Computed values

initial complex of TaH2Br3 with BH3 on the gas-phase ligand-exchange pathway to TaH3Br2 + BH2Br, calculated as a singlet by ωB97X-D3(BJ) -> H-B Mayer bond order (additional bond between the two reactants) 0.63, total Hirshfeld charge on the first reactant's atoms 0.03 e